First-principles data

r2SCAN run on Zn15Rh (space group #187) finished: electrons per atom (filled shells, Rh 4d) = 8.9, band centre from the Fermi level (filled shells, Rh 4d) = -2.43 eV, electrons per atom (filled shells, Zn 3d) = 10, band centre from the Fermi level (filled shells, Zn 3d) = -7.95 eV
r2SCAN run on Al9Cu2Sr (space group #141) finished: electrons per atom (filled shells, Cu 3d) = 9.7, band centre from the Fermi level (filled shells, Cu 3d) = -4.27 eV, electrons per atom (filled shells, Al 3p) = 2.3, band centre from the Fermi level (filled shells, Al 3p) = -4.18 eV
r2SCAN run on Sn2AlAuBa (space group #107) finished: electrons per atom (filled shells, Ba 5p) = 6.0, band centre from the Fermi level (filled shells, Ba 5p) = -13.81 eV, electrons per atom (filled shells, Au 5d) = 9.6, band centre from the Fermi level (filled shells, Au 5d) = -4.99 eV, electrons per atom (filled shells, Al 3p) = 2.4, band centre from the Fermi level (filled shells, Al 3p) = -3.29 eV
r2SCAN run on Ga3Zn9W2 (space group #164) finished: electrons per atom (filled shells, W 5d) = 5.9, band centre from the Fermi level (filled shells, W 5d) = -2.55 eV, electrons per atom (filled shells, Zn 3d) = 10, band centre from the Fermi level (filled shells, Zn 3d) = -7.83 eV, electrons per atom (filled shells, Ga 4s) = 1.2, band centre from the Fermi level (filled shells, Ga 4s) = -7.18 eV
r2SCAN run on La6CoRh2Pt (space group R3) finished: electrons per atom (filled shells, La 5d) = 2.1, band centre from the Fermi level (filled shells, La 5d) = -2.01 eV, electrons per atom (filled shells, La 4f) = 0.2, band centre from the Fermi level (filled shells, La 4f) = -1.96 eV, electrons per atom (filled shells, Co 3d) = 8.0, band centre from the Fermi level (filled shells, Co 3d) = -1.53 eV
r²SCAN+rVV10 run on Ba6SeS5 (space group #12) finished: electrons per atom (filled shells, Ba 5p) = 6.0, band centre from the valence band top (filled shells, Ba 5p) = -11.61 eV, electrons per atom (filled shells, Se 4p) = 5.5, band centre from the valence band top (filled shells, Se 4p) = -0.64 eV, electrons per atom (filled shells, S 3p) = 5.5, band centre from the valence band top (filled shells, S 3p) = -0.80 eV
r2SCAN run on TlRbF4 (space group #57) finished: electrons per atom (filled shells, Rb 4p) = 6.0, band centre from the valence band top (filled shells, Rb 4p) = -6.77 eV, electrons per atom (filled shells, Tl 6s) = 0.7, band centre from the valence band top (filled shells, Tl 6s) = -4.50 eV, electrons per atom (filled shells, Tl 6p) = 0.5, band centre from the valence band top (filled shells, Tl 6p) = -2.36 eV
r2SCAN run on Cu4Pd5Cr (space group #123) finished: electrons per atom (filled shells, Cr 3d) = 4.8, band centre from the Fermi level (filled shells, Cr 3d) = -1.75 eV, electrons per atom (filled shells, Pd 4d) = 9.5, band centre from the Fermi level (filled shells, Pd 4d) = -2.70 eV, electrons per atom (filled shells, Cu 3d) = 9.8, band centre from the Fermi level (filled shells, Cu 3d) = -2.04 eV
r2SCAN run on BiGaPd2Hf2 (space group #122) finished: electrons per atom (filled shells, Hf 5d) = 2.8, band centre from the valence band top (filled shells, Hf 5d) = -2.41 eV, electrons per atom (filled shells, Pd 4d) = 9.1, band centre from the valence band top (filled shells, Pd 4d) = -4.20 eV, electrons per atom (filled shells, Ga 4s) = 1.2, band centre from the valence band top (filled shells, Ga 4s) = -6.41 eV
r²SCAN+rVV10 run on YFr3S3 (space group #12) finished: electrons per atom (filled shells, Y 4d) = 1.9, electrons per atom (filled shells, S 3p) = 5.1, band centre from the valence band top (filled shells, S 3p) = -0.72 eV
r2SCAN run on Al7Zn2Rh2 (space group #12) finished: electrons per atom (filled shells, Rh 4d) = 8.6, band centre from the Fermi level (filled shells, Rh 4d) = -3.70 eV, electrons per atom (filled shells, Zn 3d) = 9.9, band centre from the Fermi level (filled shells, Zn 3d) = -8.16 eV, electrons per atom (filled shells, Al 3p) = 2.3, band centre from the Fermi level (filled shells, Al 3p) = -4.57 eV
r2SCAN run on BiZr2Sc (space group #63) finished: electrons per atom (filled shells, Sc 3d) = 1.8, band centre from the Fermi level (filled shells, Sc 3d) = -1.68 eV, electrons per atom (filled shells, Zr 4d) = 3.1, band centre from the Fermi level (filled shells, Zr 4d) = -1.47 eV, electrons per atom (filled shells, Bi 6s) = 1.6, band centre from the Fermi level (filled shells, Bi 6s) = -11.64 eV
r2SCAN run on Fe4CaSb12 skutterudite finished: electrons per atom (filled shells, Fe 3d) = 7.0, band centre from the Fermi level (filled shells, Fe 3d) = -1.80 eV, electrons per atom (filled shells, Sb 5s) = 1.7, band centre from the Fermi level (filled shells, Sb 5s) = -9.35 eV, electrons per atom (filled shells, Sb 5p) = 3.4, band centre from the Fermi level (filled shells, Sb 5p) = -3.13 eV
r²SCAN+U run on PuPtRa2O6 (space group #225) finished: electrons per atom (filled shells, O 2p) = 5.0, band centre from the valence band top (filled shells, O 2p) = -2.95 eV
r2SCAN run on GaInRh2Mg2Li2 (space group #115) finished: electrons per atom (filled shells, Rh 4d) = 8.7, band centre from the Fermi level (filled shells, Rh 4d) = -2.29 eV, electrons per atom (filled shells, In 5s) = 1.3, band centre from the Fermi level (filled shells, In 5s) = -6.26 eV, electrons per atom (filled shells, In 5p) = 2.8, band centre from the Fermi level (filled shells, In 5p) = -2.83 eV
r2SCAN run on La2CuZnAs2O2 (space group P-4m2) finished: electrons per atom (filled shells, Zn 3d) = 10, band centre from the Fermi level (filled shells, Zn 3d) = -7.16 eV, electrons per atom (filled shells, As 4s) = 1.7, band centre from the Fermi level (filled shells, As 4s) = -10.67 eV, electrons per atom (filled shells, As 4p) = 4.2, band centre from the Fermi level (filled shells, As 4p) = -2.45 eV
r2SCAN run on Cu3Rh4Sb (space group #139) finished: electrons per atom (filled shells, Sb 5p) = 3.1, band centre from the Fermi level (filled shells, Sb 5p) = -5.07 eV
r²SCAN+rVV10 run on C10H12ClF6N4OPPtS (space group P-1) finished: electrons per atom (filled shells, Pt 5d) = 8.6, band centre from the valence band top (filled shells, Pt 5d) = -1.70 eV, electrons per atom (filled shells, C 2p) = 2.7, band centre from the valence band top (filled shells, C 2p) = -5.04 eV, electrons per atom (filled shells, P 3p) = 0.8, band centre from the valence band top (filled shells, P 3p) = -7.49 eV
r²SCAN+rVV10 run on GaCuF6 (space group #12) finished: electrons per atom (filled shells, F 2p) = 5.6, band centre from the valence band top (filled shells, F 2p) = -1.84 eV
r2SCAN run on CuRhCoTa (space group #47) finished: electrons per atom (filled shells, Ta 5d) = 3.9, band centre from the Fermi level (filled shells, Ta 5d) = -3.79 eV, electrons per atom (filled shells, Co 3d) = 8.0, band centre from the Fermi level (filled shells, Co 3d) = -1.93 eV, electrons per atom (filled shells, Rh 4d) = 8.3, band centre from the Fermi level (filled shells, Rh 4d) = -3.66 eV
r2SCAN run on GaPt6Ca2B (space group #166) finished: electrons per atom (filled shells, Pt 5d) = 9.1, band centre from the Fermi level (filled shells, Pt 5d) = -3.11 eV, electrons per atom (filled shells, Ga 4s) = 1.3, band centre from the Fermi level (filled shells, Ga 4s) = -7.31 eV, electrons per atom (filled shells, Ga 4p) = 2.5, band centre from the Fermi level (filled shells, Ga 4p) = -3.60 eV
r2SCAN run on ThIr5 (space group P6/mmm) finished: electrons per atom (filled shells, Th 6d) = 2.7, band centre from the Fermi level (filled shells, Th 6d) = -3.18 eV, electrons per atom (filled shells, Th 5f) = 0.6, band centre from the Fermi level (filled shells, Th 5f) = -1.82 eV, electrons per atom (filled shells, Ir 5d) = 7.9, band centre from the Fermi level (filled shells, Ir 5d) = -3.10 eV
r2SCAN run on AuPd6Sb (space group #123) finished: electrons per atom (filled shells, Sb 5p) = 3.0, band centre from the Fermi level (filled shells, Sb 5p) = -4.86 eV
r2SCAN run on Ga27As26N (space group #1) finished: electrons per atom (filled shells, Ga 4s) = 1.0, band centre from the valence band top (filled shells, Ga 4s) = -7.01 eV, electrons per atom (filled shells, Ga 4p) = 1.7, band centre from the valence band top (filled shells, Ga 4p) = -4.18 eV, electrons per atom (filled shells, As 4s) = 1.4, band centre from the valence band top (filled shells, As 4s) = -11.00 eV